Computed values

| compound | space group | case | method | remark | E_form [eV] |
|---|---|---|---|---|---|
| ZrTi₃N₄ | Cmmm | neutral B interstitial, 32 atoms per supercell, pure elements as reference | r²SCAN | doubtful: it includes the strain energy of another functional's geometry | 4.07 |
| GeSi₅N₈ | I4̄ | neutral vacant Si site (site 1 of 2), 28 atoms per supercell, pure elements as reference | SCAN | doubtful: it includes the strain energy of another functional's geometry | 10.27 |
| Pb₅S₄Se | C2/m | neutral Li interstitial, 30 atoms per supercell, pure elements as reference | GGA-PBE | doubtful: it includes the strain energy of another functional's geometry | 0.07 |
| Mo4SeS7 | Cm | neutral S vacancy (site 4 of 7), 24-atom cell, from the pure elements | DFT-LDA | doubtful: it includes the strain energy of another functional's geometry | 3.76 |